{"formula": "ScHS", "sg": "P63/mmc, no. 194", "xc": "HSEsol", "net spin moment [μB/atom]": 0.00}
{"formula": "magnesium iron gallium sulfide (MgFeGaS4)", "sg": "I-4, no. 82", "xc": "DFT-r2SCAN", "largest atomic magnetic moment [μ_B]": 3.62, "magnetic polarization J [T]": 0.00, "energy change from FM to the most stable non-FM ordering [meV per magnetic atom]": -32}